DFT results

## Ti₂ZnN MAX phase, (101̄0) facet, 10.3 Å thick film
HSE06 results
remark: doubtful: it includes the strain energy of another functional's geometry
surface energy: 2.4 J/m2

## InBSb2 in P3m1, (11-20) surface, 8.1 Å film
MACE-MPA-0 (machine-learned potential) results
surface energy: 0.2 J/m2

## MgYCuP₂ in P3m1, (112̄0) facet, 8.0 Å thick film
r²SCAN results
surface energy: 1.1 J/m2

## Ba₂TaN₃ in C2/c, (001) facet, 13.2 Å thick film
rev-vdW-DF2 results
remark: doubtful: it includes the strain energy of another functional's geometry
surface energy: 0.9 J/m2

## Y₂CuGa in Fm3̄m, (110) facet, 12.3 Å thick film
HSE06 results
remark: doubtful: it includes the strain energy of another functional's geometry
surface energy: 1.2 J/m2

## YRhGe in Pnma, (110) facet, 5.4 Å thick film
HSE06 results
remark: doubtful: it includes the strain energy of another functional's geometry
surface energy: 1.7 J/m2

## InGa₂AlO₆ in R3̄, (112̄0) facet, 7.8 Å thick film
r²SCAN results
surface energy: 1.4 J/m2

## MgRh₂Si in Fm3̄m, (110) facet, 10.5 Å thick film
MACE-MPA-0 (machine-learned potential) results
surface energy: 1.4 J/m2

## Ru₂Co in P6̄m2, (112̄0) facet, 5.3 Å thick film
r2SCAN+rVV10 results
remark: doubtful: it includes the strain energy of another functional's geometry
surface energy: 3.3 J/m2

## Cs₂Tl₃Cl₅ in C2/m, (100) facet, 6.7 Å thick film
HISS results
remark: doubtful: it includes the strain energy of another functional's geometry
surface energy: 0.2 J/m2

## InGa₃PAs₃ in R3m, (112̄0) facet, 8.1 Å thick film
SOGGA results
remark: doubtful: it includes the strain energy of another functional's geometry
surface energy: 0.6 J/m2

## BaSr₂Zn₄ in Immm, (100) facet, 11.0 Å thick film
PBEsol results
surface energy: 0.6 J/m2

## Zr₃SiN in Cmcm, (100) facet, 3.4 Å thick film
r2SCAN+SOC results
surface energy: 2.0 J/m2

## Co₅GeSi₄ in P4/m, (110) facet, 13.6 Å thick film
r²SCAN results
surface energy: 0.9 J/m2

## Pt₃Cu₂ in P4/m, (110) facet, 8.6 Å thick film
MACE-MPA-0 (machine-learned potential) results
surface energy: 1.9 J/m2

## Nb₁₁Mo in Cmmm, (010) facet, 13.8 Å thick film
HSE06 results
remark: doubtful: it includes the strain energy of another functional's geometry
surface energy: 2.3 J/m2

## AgCu₅ in Amm2, (010) facet, 3.9 Å thick film
HISS results
remark: doubtful: it includes the strain energy of another functional's geometry
surface energy: 1.3 J/m2

## CuAl₃ in R3̄m, (112̄0) facet, 7.0 Å thick film
PBEsol results
surface energy: 1.2 J/m2

## Zr4TiZn in P4/mmm, (101) surface, 9.0 Å film
GAM results
remark: doubtful: it includes the strain energy of another functional's geometry
surface energy: 2.2 J/m2

## TiTaO4 in P2/c, (001) surface, 5.0 Å film
MACE-MPA-0 (machine-learned potential) results
surface energy: 0.7 J/m2

## Pt₃In in I4/mmm, (100) facet, 4.1 Å thick film
HSE06 results
remark: doubtful: it includes the strain energy of another functional's geometry
surface energy: 1.6 J/m2

## TaPt in P4/mmm, (101) surface, 4.6 Å film
PBEsol results
surface energy: 2.4 J/m2

## Sc8PdCu2 in C2/m, (110) surface, 4.5 Å film
PET-MAD-S 1.6 (machine-learned potential) results
surface energy: 1.4 J/m2

## Ba₃Sr₄ in I4/mmm, (101) facet, 4.7 Å thick film
vdW-DF3-opt1 results
remark: doubtful: it includes the strain energy of another functional's geometry
surface energy: 0.4 J/m2

## V₂Ti₂O₇ in C2/m, (010) facet, 12.8 Å thick film
r2SCAN+D3(BJ)-ATM results
remark: doubtful: it includes the strain energy of another functional's geometry
surface energy: 1.4 J/m2

## CdZn₃Se₂Te₂ in Cm, (010) facet, 4.2 Å thick film
HSE06 results
surface energy: 0.2 J/m2

## Au₅Sn₄ in I4/m, (001) facet, 8.1 Å thick film
PET-OMat-S (machine-learned potential) results
surface energy: 0.5 J/m2

## TiV₂WN₂ in Imm2, (010) facet, 8.4 Å thick film
MACE-MPA-0 (machine-learned potential) results
surface energy: 1.9 J/m2

## trititanium aluminide in I4/mmm, (100) facet, 7.9 Å thick film
HSE06 results
remark: doubtful: it includes the strain energy of another functional's geometry
surface energy: 2.0 J/m2

## Ir₂Ni₈Zn in C2/m, (001) facet, 10.9 Å thick film
HISS results
remark: doubtful: it includes the strain energy of another functional's geometry
surface energy: -0.5 J/m2

## MnCo₃ in R3̄m, (0001) facet, 3.9 Å thick film
MACE-MPA-0 (machine-learned potential) results
surface energy: 2.0 J/m2

## CsRbIn₂O₂ in Cm, (010) facet, 5.3 Å thick film
PBEsol results
remark: doubtful: the cells may differ in a second way, such as a distortion that only some of them made, so their differences needn't come from the stated change
surface energy: 0.3 J/m2